TASK run on SnPb2O4 in P1, No. 1, (001)-plane biaxial strain: +4.5% finished: calculated minimum direct band gap = 2.605 eV
MACE-MPA-0 (machine-learned potential) run on LaAgOSe in P4/nmm, No. 129 finished: Hill shear modulus = 31.50 GPa, Young's modulus (Voigt–Reuss–Hill average) = 81.93 GPa, elastic stiffness coefficient c11 = 134.5 GPa, elastic stiffness coefficient c12 = 49.77 GPa, elastic stiffness coefficient c13 = 46.91 GPa, elastic stiffness coefficient c33 = 80.28 GPa
r2SCAN+D3(BJ)-ATM run on beta-Ga2O3 in C2/m, +2% biaxial strain in the (001) plane, other dimensions held finished: ε∞ (isotropic average) = 3.843, static refractive index n(0) averaged over directions = 1.960 [lab value: unstrained Ga2O3 (C2/m): refractive index = 1.93; unstrained Ga2O3 (β, C2/m): electronic permittivity = 3.57]
HSE06 run on PtPdNi2 in Cmmm, No. 65 finished: magnetic moment per atom = 0.8 μB per atom